r2SCAN+rVV10 gives a Cl atom (in Cl2Ge; bonded to Ge) of reacted GeCl4 (split into Cl3Ge (on Ni and Si) and Cl (on Si)) on bare NiSi (010) substrate (Pnma axes, b < a, c) (surface coverage 0.89 nm⁻²) (remark: the thin slab distorts; the surface is metastable, as it has a lower form; other products may be lower) a length of the Cl–Ge bond of 2.16 angstrom and a height h above the top non-H atom of the adsorbate-free slab of 4.2 angstrom. harmonic transition-state theory on rev-vdW-DF2 gives CHOH(a) → COH(a) + H(a) on the Si-terminated (110) face of Mo₅Si₃ (remark: this method missed its lab check on barriers) a log10(kf/s⁻¹) at 200 °C of 10.1, a log10(kf/s⁻¹) at 300 °C of 10.8, a log10(kf/s⁻¹) at 400 °C of 11.3 and a log10 of the backward rate constant in site⁻¹ s⁻¹ at 300 °C and unit coverages of 4.7. r2SCAN gives an O atom (neighbours Zn at 1.83 Å (which has 3 O), In at 2.15 Å (6 O), In at 2.20 Å (6 O)) in amorphous InGaZnO4 of low density (4.75 g/cm³) (defect-free, quenched sample 8) (remark: not checked against measurements; a learned potential made the glass) an initial-state O 1s core-level shift (CLS) from the mean O binding energy in the defect-free film of -0.73 eV. r2SCAN+rVV10 gives the ligand transfer F* + CCl4 → Cl* + CFCl3, which hands Cl to a top Ga atom (originally bonded to 3 F and 2 O) on fluorinated β-Ga₂O₃ (010) surface with an F coverage of 11.6 nm⁻² (surface unit cell of 1.37 nm²) (remark: not checked against measurements; includes a rearrangement after desorption; the ligand ends on another atom; the surface is metastable, as it has a lower form) an E_des of the gaseous product of 0.07 eV. r2SCAN ΔSCF on r2SCAN+rVV10 geometries gives a Cl atom (in Cl4Ta; bonded to Ta, and to Ir of the surface; one of 3 alike) of the adsorbed product of the step TaCl5 → TaCl4* + Cl* on bare Ir(111) slab (surface coverage 0.98 nm⁻²) (remark: not checked against measurements; the product may have lower forms) a Cl 2p3/2 CLS w.r.t. site-averaged Ta-bound Cl in TaCl₅(g) (adsorbate-free surface WF added) of -1.73 eV, an initial-state part of the Cl 2p3/2 shift (relative to Cl bonded to Ta in gaseous TaCl5, the mean over its unlike such atoms, after adding the adsorbate-free surface's work function) of 0.75 eV and a final-state (screening) part of the Cl 2p3/2 shift (relative to Cl bonded to Ta in gaseous TaCl5, the mean over its unlike such atoms, after adding the adsorbate-free surface's work function) of -2.48 eV. r2SCAN+SOC gives Ca2Hg (Pnma) (r2SCAN structure, axes b < a < c) a ρ₀λ product along a (constant mean free path approximation) of 39.5 ×10⁻¹⁶ Ω m², a b-axis ρ₀λ figure of merit in the constant-mean-free-path approximation of 15.6 ×10⁻¹⁶ Ω m², a ρλ along the c axis at constant λ of 49.9 ×10⁻¹⁶ Ω m² and a product of bulk resistivity and electron mean free path ρ0λ (constant λ, conductivity averaged over directions) of 27.4 ×10⁻¹⁶ Ω m². r2SCAN+rVV10 predicts that ZrO₂ in the antipolar Pbca structure, dual-substituted on the cation sublattice with 12.5% La and 12.5% Ta (σ = 0, single SQS configuration, Zr₂₄La₄Ta₄O₆₄) (remark: not checked against measurements; the polar phase is strongly distorted) has a relative energy (polar Pca2_1 phase = 0) of 1.5 meV per formula unit. DD-r2SCAN gives v_Zr in monoclinic ZrO₂ (P2₁/c) (total magnetic moment 0 μB for q = -2 and 1 μB for q = -3, metastable configuration at q = -2) (remark: one charge is never the lowest (negative U); a lower electronic state was found; one vibration describes it poorly; the carrier changes its orbital on the way; the host also self-traps holes; such barriers missed their lab check, and real ones can be far lower) a classical hole capture barrier at charge -3 from the configuration coordinate diagram of 0.12 eV and a nonradiative hole capture barrier in the Marcus approximation, charge state -3 before capture of 0.15 eV.